{"formula": "VCu₂SeS₃", "sg": "Cm", "xc": "MS0", "remark": "doubtful: it includes the strain energy of another functional's geometry", "formation energy [eV per atom]": -0.5}
{"formula": "Pt₂SrSi", "sg": "P3₂12", "case": "La at the Sr position, 1/9 substitution", "xc": "HSE06 hybrid DFT", "substitution energy [eV]": -0.8}